According to LAK with a full core hole on r2SCAN geometries, an O atom (neighbours Zn at 1.94 Å (which has 4 O), Zn at 1.95 Å (4 O), Zn at 2.06 Å (5 O), In at 2.51 Å (6 O); 3.32 Å from the defect) at an O vacancy (charge 0; the missing O was bonded to 2 In and 2 Zn; nearest metals In at 1.7 Å, Zn at 1.8 Å, In at 2.4 Å, Ga at 3.0 Å and Zn at 3.5 Å) in amorphous InGaZnO$_{4}$ (1 eV broadening, energy scale calibrated to ZnO's measured peak) (remark: such values missed their lab check; a learned potential made the glass; includes a lasting rearrangement of the glass) has an O K-edge onset energy (σ = 0.25 Mb) of 531.38 eV, a spectral centroid E$_{c}$ of the oxygen K-edge absorption in the range 528 to 548 eV of 538.10 eV, an O K-edge NEXAFS peak position (1st of 2) of 532.8 eV and an O K-edge absorption peak energy (2nd of 2 peaks) of 536.5 eV.